Calculated properties

Compound  Symmetry  System  Method  Directionally averaged tensile surface stress [N/m]
C28H22CuN8O6  P-1  (010) surface, ending in H over O (out of CHO), H, half a plane of H, H, 2 N, C, CH (out of CHO) and O  r2SCAN+rVV10  0.2
Ca5Ag3(001) slab  I4/mcm, tetragonal  half a layer of Ag termination above 2 Ca  DFT-r2SCAN  -0.2
Pu3Co(010) slab  Cmcm, orthorhombic  Pu termination above 2 Pu  DFT-r2SCAN  0.1
MgInBr3(001) slab  Pnma, orthorhombic  Br termination above In  r2SCAN+rVV10  0.0
TiRhPtIn(112) slab  I-4m2, tetragonal  TiRhPtIn termination above TiRhPtIn  DFT-r2SCAN  2.9
LaPtO3  Pbcm  (110) surface, ending in 2 O over La  DFT-r2SCAN  0.0
L12 Fe3Ge(111) slab  -  Fe3Ge termination above Fe3Ge  DFT-r2SCAN  3.3
LaRh5Si2  Immm  (100) surface, ending in LaRh5Si2 over LaRh5Si2  DFT-r2SCAN  1.8
TmNi4In(100) slab  F-43m, cubic  half a layer of Tm termination above 2 Ni  DFT-r2SCAN  2.1
La2HfSe5(100) slab  Pnma, orthorhombic  HfSe termination above 2 Se  DFT-r2SCAN  -0.6
Y6Si2TeSe3(11-2) slab  C2/m, monoclinic  Y6Si2TeSe3 termination above Y6Si2TeSe3  r2SCAN+rVV10  1.2
EuPdIn2(010) slab  Cmcm, orthorhombic  Eu termination above 2 In  DFT-r2SCAN  0.9